DFT results

compound; space group; case; functional; DOS near EF (about ±0.4 eV) [states/eV per atom]
corundum-type Ti2O3; -; germanium-on-titanium substitution (Ge_Ti), 1 in 16; v2-sregTM; 0.466
B3 V1; C2/m; gallium-on-boron substitution (Ga_B) (4-fold site), 1 in 18; WC; 0.209